Computed values

Within DFT (r2SCAN), trigonal W$_{3}$SiN$_{5}$ in P$\bar{3}$, No. 147 is found to have a total magnetic moment per atom of 0.0 μB/atom. monoclinic YZrAsS$_{5}$ in P2$_{1}$, No. 4 was studied in r²SCAN+rVV10, where its crystal density equals 4.24 g/cc, its decomposition energy (negative if stable) equals 57 meV per atom and its atomisation energy per atom equals 5.05 eV atom⁻¹.